Calculated properties

Compound & Case & Method & Highest occupied level of the slab (after the step, with any gaseous product gone, relative to vacuum) [eV] & Lowest unoccupied level of the slab (after the step, with any gaseous product gone, relative to vacuum) [eV] & Change in the cell's outward dipole (after the step, with any gaseous product gone, from the surface before the step) [e Å] \\
\hline
α-cristobalite SiO$_{2}$(101) with a single-silanol surface concentration of 4.9 × 10¹⁴ cm⁻² & reaction O-W(NtBu)2(NMe2)* + H2O + H2O → O-W(NtBu)2(OH)* + HNMe2 + H2O (co-reactant's ligand exchange; following O-H* + W(NtBu)2(NMe2)2 → O-W(NtBu)2(NMe2)* + HNMe2; the grafted W is bonded to one O of the surface), periodic cell with a 1.63 nm² cross section & r²SCAN+rVV10 & -6.24 & -1.89 & 0.01 \\